Computed values

According to RPBE//r2SCAN+rVV10, the reaction H* + H* → H2(g) (recombinative desorption) at neighbouring atoms of two dimers in one row (Si-H and Si-H) on H-covered Si(001)-2×1, with one Ge atom just under the site (2.36 nm² cell) (remark: not checked against measurements) has a ΔE_rxn (separated products) of 2.10 eV, an E_rxn, adsorbed final state, no desorption of 2.12 eV and an E_des (product) of -0.02 eV.
According to r2SCAN+rVV10, the reaction Al-N + HF → Al-F + H-N of one molecule with one Al-N bond in non-crystalline AlN (typical-bond average, N = 3) (remark: this method missed its lab check on reaction energies; a learned potential made the glass; the search is unsure in glasses with a metal; many such bonds gave no path; at some sites the attacked bond doesn't fully break) has a ΔE_r with respect to the isolated gas molecule and the empty glass host (exothermic if < 0) of -0.12 eV.
According to r2SCAN+rVV10//rev-vdW-DF2, the reaction CH3CH(CH3)NCH2* → CH3CH(CH3)NCH* + H* on Ni(111) (remark: not checked against measurements) has a ΔE_r (each adsorbed species calculated separately) of -0.50 eV.
According to rev-vdW-DF2, Rh(CH₂CHCCH₂)* → Rh* + CH₂CHCCH₂* on the Rh(211) surface (remark: this method puts whole depositions too far uphill) has a ΔE_r (each adsorbed species calculated separately) of 0.23 eV.
At the rev-vdW-DF2 level, the surface reaction SiCl₃N(CH₃)₂_ads → SiCl₂N(CH₃)₂_ads + Cl_ads on CoSi(100), Co/Si termination (remark: not checked against measurements; an adsorbed state has a lower form, perhaps behind a barrier) shows a ΔE_r (each adsorbed species calculated separately) of -1.40 eV.
At the r2SCAN+rVV10//rev-vdW-DF2 level, B2* → 2 B* on Ir(211) (remark: not checked against measurements) shows a ΔE_r (each adsorbed species calculated separately) of -1.43 eV.
According to optB88-vdW//r2SCAN+rVV10, the reaction O-H* + Ru(EtCp)(NC4H4) → O-Ru(EtCp)* + pyrrole (Ru(EtCp)(NC4H4) = (ethylcyclopentadienyl)(pyrrolyl)ruthenium) at a full inhibitor layer of acetic acid (bound by AcOH + OH* → C2H3O2* + H2O; 0.7 per nm²) on methylated amorphous SiO2 (a model of SiOCH), with 2.8 Si-CH3 and 1.4 OH per nm² (1.45 nm² cell) (remark: not checked against measurements; one patch of a glass that a learned potential made; the slab may have a lower form) has an energy of the adsorbed products relative to the separated reactants of 0.03 eV and a net reaction energy with reactants and products at infinite separation of 1.06 eV.
According to rev-vdW-DF2//r2SCAN+rVV10, the reaction ZnEt* → Zn* + Et* (further dissociation; following ZnEt2 → ZnEt* + Et*; the grafted Zn is bonded to three Mo of the surface) on clean molybdenum (110) surface (1.12 nm² slab cell) (remark: not checked against measurements) has a Δ_rE of -0.48 eV and an E_rxn to the product, at the best site located of -0.62 eV.
According to rev-vdW-DF2//r2SCAN+rVV10, the reaction O-H* + MoO2Cl2 → O-MoO2Cl* + HCl at a full inhibitor layer of trichloro(propyl)silane (bound by Si(nPr)Cl3 + H* → SiC3H7Cl2* + HCl; 2.7 per nm²), less one molecule per cell, on amorphous Al₂O₃ with 7.2 OH/nm² (lateral cell area: 1.11 nm²) (remark: not checked against measurements; one patch of a glass that a learned potential made; the slab has a lower form) has an energy of the adsorbed products relative to the separated reactants of -0.74 eV and a net reaction energy with reactants and products at infinite separation of -0.26 eV.
At the RPBE//r2SCAN+rVV10 level, the etch step (*Si)2(*SiCl)SiCl + Br2(g) → (*Si)2SiBrCl + *SiBrCl (Br2 breaking the Si-Si dimer bond) on dimerized Si(100)-(2×1) with one terminal Si-Cl bond per dimer atom (periodic slab with a lateral area of 1.18 nm²) (remark: not checked against measurements; a ligand bridges two atoms, which the equation doesn't show) shows a relative energy of the product (separated reactants = 0) of 1.04 eV.
At the RPBE//r2SCAN+rVV10 level, the reaction OH* + BuSH → SBu* + H2O (BuSH = butanethiol) on Ru(0001) surface covered by disordered RuO₂ with 3.8 OH/nm² (Ru native-oxide model) (lateral cell area: 1.57 nm²) (remark: not checked against measurements; its electronic state is in doubt; one patch of a glass that a learned potential made; other bonds change too) shows a net reaction energy with reactants and products at infinite separation of 0.15 eV and a byproduct desorption energy, E_des of 0.59 eV.
According to r2SCAN+rVV10//rev-vdW-DF2, the surface reaction CCHCHCHC_ads → CCHCHCC_ads + H_ads on NiAl(110), Al/Ni termination (remark: not checked against measurements) has a ΔE_r (each adsorbed species calculated separately) of 0.68 eV.